Calculated properties

| compound | system | method | remark | isotropic ¹⁷⁷Hf hyperfine coupling a [MHz] | axial ¹⁷⁷Hf hyperfine coupling b (A∥ = a + 2b) [MHz] |
|---|---|---|---|---|---|
| monoclinic HfO2 | In_Hf–Ta_Hf complex, charge +1, spin 1/2, about C1 symmetry, nucleus: Hf with 7 O at 2.03 to 2.20 Å, 2.14 Å from the atom with the most spin | r²SCAN on HSE06 geometries | the isotropic part lacks core polarization | -17.9 | -0.65 |